DFT results

With MACE-MPA-0+D3(BJ) (machine-learned potential), we obtain for SiGe3S8 (space group I-42m) a formation energy of -0.45 eV per atom. Calculations on La3Ni4Ga2 (space group C2/m) with PET-OMat-S (machine-learned potential) yield a formation energy of -0.50 eV per atom. With TM, we obtain for ordered Sn0.5Ge0.5Se (space group P2_1/m, #11) (remark: doubtful: it includes the strain energy of another functional's geometry) a formation energy of -0.35 eV per atom. With SevenNet-l3i5 (machine-learned potential), we obtain for LaNbO4 (space group I4_1/a, #88) a formation energy of -3.10 eV per atom. With BEEF-vdW, we obtain for Ca5Ag4Zn (space group P4/mmm, #123) (remark: doubtful: it includes the strain energy of another functional's geometry) a formation energy of -0.31 eV per atom. With DFT (PBEsol), we obtain for MgHgZn2Se4 (space group I-42m, #121) a formation energy of -0.67 eV per atom. With OFR2, we obtain for CaMg8Rh4 (space group I4/mmm, #139) a formation energy of -0.33 eV per atom. With hybrid DFT (HSE06), we obtain for Hf2TaAu (space group P4/mmm, #123) (remark: doubtful: it includes the strain energy of another functional's geometry) a formation energy of -0.22 eV per atom. With MACE-MPA-0 (machine-learned potential), we obtain for ordered Hg0.5Zn0.5Se (space group I-42d, #122) a formation energy of -0.46 eV per atom. With r²SCAN+D3(BJ)-ATM+SOC, we obtain for Ta4TiWMo10 (space group Cmmm) (remark: doubtful: it includes the strain energy of another functional's geometry) a formation energy of -0.15 eV per atom. With DFT (LDA), we obtain for a sheet of ScSiSe3 (space group R-3, #148) (1 layer) (remark: doubtful: it includes the strain energy of another functional's geometry) a formation energy of -1.03 eV per atom. With DFT (r2SCAN), we obtain for Bi2TeSeS (space group C2/m, #12) (remark: doubtful: it includes the strain energy of another functional's geometry) a formation energy of -0.38 eV per atom. With PET-OMat-S+D3(BJ) (machine-learned potential), we obtain for Cu4In4Te3SeS4 (space group P1, #1) a formation energy of -0.35 eV per atom. With TM, we obtain for Ni2AgCuIn2 (space group P3m1) (remark: doubtful: it includes the strain energy of another functional's geometry) a formation energy of -0.02 eV per atom. Calculations on NbMoCuAl3 (space group P6_3mc, #186) with PET-OMat-S (machine-learned potential) yield a formation energy of -0.28 eV per atom. Calculations on Hf2Co4Ga3 (space group C2/m) with hybrid DFT (HSE06) (remark: doubtful: it includes the strain energy of another functional's geometry) yield a formation energy of -0.44 eV per atom.